(110)-oriented silicon with hydrogen surface termination outside the reaction site, band of the Si-H stretch of SiH bonded to three Si (2 modes per cell) at the reacting site after the step SiH3CH3(g) → SiH2CH3* + H* (at two bonded surface atoms (bare Si and bare Si)), 1.3 nm² supercell
functional: GGA-PBEsol
remark: not checked against measurements; the product may have lower forms; rough, from few k-points
infrared intensity (per cell, summed over both in-plane directions): 130 km/mol

α-cristobalite SiO$_2$(101) surface with 2.4 trimethylsiloxy and 2.4 OH groups per nm², band of the symmetric C-H stretch of CH3 bonded to Si (12 modes per cell), 1.6 nm² supercell
functional: r2SCAN+rVV10
remark: not checked against measurements; one of several forms of this termination
infrared intensity (per cell, field normal to the surface): 16 km/mol

β-Si3N4(0001) with 6.0 NH2 and 6.0 NH per nm², band of the rock of NH2 bonded to Si (the 2nd highest in wavenumber of 3 such; one mode per cell) at the reacting site after the step N-H* + Hf(NMe2)4 → N-Hf(NMe2)3* + HNMe2, 1.5 nm² cell
functional: GGA-PBEsol
remark: not checked against measurements; the product may have lower forms; less sure, as it couples to atoms that were held
infrared intensity (per cell, field normal to the surface): 3.4 km/mol